InAl3P4 (space group P-43m), Ir_Al defect, an ordered alloy
functional: DD-RSH-CAM
nearest-neighbor Ir-P distance (charge state +2): 2.26 Å
off-centre displacement of the Ir atom at charge +2: 0.01 Å
nearest-neighbor Ir-P distance (charge state +1): 2.29 Å
off-centre displacement of the Ir atom at charge +1: 0.03 Å
nearest-neighbor Ir-P distance (charge state 0): 2.30 Å
off-centre displacement of the Ir atom at charge 0: 0.09 Å